First-principles data

Task: estimate the RPBE//r2SCAN+rVV10 result for the reaction Si-H* + Hf(NEtMe)4 → Si-Hf(NEtMe)3* + HNEtMe (ligand exchange on a hydrogen-ended surface) on H-passivated Si(100)-(2×1), each dimer atom bonded to one H (1.18 nm² supercell) (remark: not checked against measurements).
Answer: E_ads before reaction (negative = bound) 0.67 eV, reaction energy ΔE, separated reactants → separated products 0.66 eV, energy of reaction from isolated reactants to isolated products, at the best site identified 0.54 eV, reaction energy from separated reactants to adsorbed products, before desorption 1.62 eV and energy of desorption of the gaseous product -0.95 eV

Q: What does ωB97M-V//r2SCAN+rVV10 give for the reaction GeH4(g) + Cl* → H* + GeH3Cl(g) (exchange with a surface group; the two bonds swap partners) at a surface Si atom on strained Si₀.₅Ge₀.₅(001)-(2×1):Cl, lattice-matched in plane to Si (strain −2.0%) (2.36 nm² supercell) (remark: not checked against measurements; one random arrangement of the alloy)?
A: The E_ads before reaction (negative = bound) is -0.14 eV, the reaction energy ΔE, separated reactants → separated products is 0.23 eV, the reaction energy from separated reactants to adsorbed products, before desorption is 0.02 eV and the energy of desorption of the gaseous product is 0.21 eV.

Q: What does RPBE//r2SCAN+rVV10 give for the etch step COF2(g) → COF (on 1 O and 1 Ti) + F (on 1 Ti) (COF2 breaking its C-F bond) on TiO₂(101) (anatase, clean surface) (cell area 1.16 nm²) (remark: not checked against measurements)?
A: The adsorption energy E_ads before reaction (negative = exothermic) is 0.04 eV and the relative energy of the product (separated reactants = 0) is -0.83 eV.

Q: What does rev-vdW-DF2//r2SCAN+rVV10 give for the reaction C2H4(g) → C2H4* (addition to dangling bonds; one C atom bonds to the bare site) at a bare Si atom on otherwise H-terminated 4H-SiC(0001) (H adsorbed on a neighbouring Si atom, 0.98 nm² slab cell) (remark: not checked against measurements)?
A: The E_ads before reaction (negative = bound) is -0.20 eV and the product energy referenced to the separated reactants is -0.83 eV.

Q: What does HSE06-D3(BJ)//r2SCAN+rVV10 with a ωB97M-V cluster correction give for the etch step (*O)2SiF2 + FNO(g) → (*O)SiF3 + *ONO (FNO breaking the Si-O back bond) on α-quartz SiO2(0001) with 9.7 geminal silanols per nm² (1.44 nm² cell) (remark: not checked against measurements)?
A: The adsorption energy E_ads before reaction (negative = exothermic) is -0.32 eV and the relative energy of the product (separated reactants = 0) is 0.56 eV.

Task: estimate the rev-vdW-DF2//r2SCAN+rVV10 result for the reaction O-H* + SiHCl3 → O-SiHCl2* + HCl (first ligand exchange) on hydroxyl-terminated α-Al₂O₃(0001), 15.3 bridging OH per nm² (1.37 nm² supercell) (remark: not checked against measurements).
Answer: E_ads before reaction (negative = bound) -0.41 eV, reaction energy ΔE, separated reactants → separated products -0.21 eV and energy of reaction from isolated reactants to isolated products, at the best site identified -0.46 eV

Task: estimate the ωB97M-V//r2SCAN+rVV10 result for the reaction N-H* + SiH2Cl2 → N-SiH2Cl* + HCl (first ligand exchange) on β-Si3N4(0001) with 6.0 NH2 and 6.0 NH per nm² (1.50 nm² cell) (remark: not checked against measurements).
Answer: E_ads before reaction (negative = bound) -0.54 eV, reaction energy ΔE, separated reactants → separated products 0.01 eV, energy of reaction from isolated reactants to isolated products, at the best site identified -0.08 eV, reaction energy from separated reactants to adsorbed products, before desorption -0.63 eV and energy of desorption of the gaseous product 0.63 eV

Q: What does HSE06-D3(BJ)//r2SCAN+rVV10 give for the reaction GaH(g) + H* → GaH2* (insertion in a surface bond) at a surface In atom on H/InN(0001) (H-covered to 0.75 monolayer, 1.30 nm² periodic surface cell) (remark: not checked against measurements)?
A: The E_ads before reaction (negative = bound) is -2.57 eV.